Computed values

SrTiO₃(001) (tetragonal phase, SrO termination, no adsorbates), etch step SF4(g) → F (on 2 Sr) + F (on 3 Sr and 1 Ti) + SF2 (on 2 O and 2 Sr) (SF4 breaking its S-F bond), 1.21 nm² cell
functional: r2SCAN+rVV10
remark: not checked against measurements
product energy with respect to the separated reactants: -4.87 eV

Ru (0001), bare, reaction [C4H9S]* + MoO2Cl2 → Cl* + [C4H9S]MoO2Cl* at a full inhibitor layer of butanethiol (bound by BuSH → C4H9S* + ½ H2; 5.7 per nm²), less one molecule per cell,, 1.57 nm² cell
functional: rev-vdW-DF2//r2SCAN+rVV10
remark: not checked against measurements; the separated products may be too high
overall reaction energy, separated reactants to separated products: 1.11 eV

Ir(111) with a terrace F coverage of 3.9 nm⁻², etch step *IrF + *F → IrF2(g) (the Ir is an adatom, and takes F from the terrace), 1.02 nm² cell
functional: RPBE//r2SCAN+rVV10
remark: not checked against measurements; the product is barely a minimum
reaction energy to the adsorbed products, before desorption: 0.66 eV

Mo (110), bare, reaction BuCCH → C6H9* + H* (by C-H scission; BuCCH = 1-hexyne), 1.12 nm² cell
functional: RPBE//r2SCAN+rVV10
remark: not checked against measurements
reaction energy to the adsorbed products, relative to the separated reactants: -2.85 eV